First-principles data

crystal; symmetry; case; functional; remark; resistivity from phonons at 300 K (in the basal plane) [μΩ cm]; resistivity from phonons at 300 K (along c) [μΩ cm]; electron-phonon coupling constant λ; electrons' mean free path at 300 K [nm]
TaRu3; I4/mmm; on the lattice of WRu3; GGA-PBEsol; -; 14.44; 13.26; 0.624; 4.705
PdInSn; P6₃mc; -; r²SCAN; -; 12.22; 20.50; 0.500; 8.939
ordered Ti₁.₅Zr₁.₅Au; R32; cell parameters taken from Ti₃Nb₃Au₂; GGA-PBEsol; -; 33.06; 32.65; 0.424; 4.437
Ta₃Mo₃Ge₂Si; P6̄2m; -; r²SCAN; -; 81.04; 35.82; 0.313; 5.273
Nb₃Mo₃CuAl; R3; -; r²SCAN; doubtful; 193.8; 152.2; 1.412; 0.929
Zr4MgSn; I422; on the lattice of Zr4AlSn; r²SCAN; -; 92.66; 54.34; 0.411; 2.865
rhombohedral LaCuO₃; -; uniaxially strained by -2.4% along [0001]; r²SCAN; -; 28.70; 27.55; 0.399; 6.378
LaMg₃; P6₃/mmc; -; GGA-PBEsol; -; 134.5; 90.72; 0.520; 2.334